DFT results

1. LaLu3Se4F4 (Imm2): rev-vdW-DF2 (remark: doubtful) harmonic average of the effective mass of holes over crystal directions 0.658 m₀
2. TaMn4Ru (F-43m), -2% (111) biaxial strain: DFT-HSE06 frequency of the lowest Γ-point optical mode (negative values denote imaginary frequencies) 149.8 cm-1
3. Pt6CdAg3 (Pm), +2.25% biaxial strain in the (010) plane, other dimensions held: DFT-r2SCAN electronic density of states near the Fermi level (within about 0.2 eV) 0.586 states/eV per atom, energy relative to the unstrained structure 20.62 meV/atom, average in-plane stress (tensile positive) 8.508 GPa
4. Ba4SnSiS8 (Pm): DFT-r2SCAN average high-frequency dielectric constant 4.493, static refractive index n(0) averaged over directions 2.120